Crystal & Space group & Functional & Remark & Mixing enthalpy with respect to P$\bar{3}$1m Mg$_2$MnI$_6$ and P$\bar{3}$1m Mg$_2$MnBr$_6$ [meV/atom] \\
\hline
monoclinic Mg$_2$MnIBr$_5$ & Cm, #8 & SevenNet-l3i5 (machine-learned potential) & doubtful: it includes the strain energy of another functional's geometry & 6.095 \\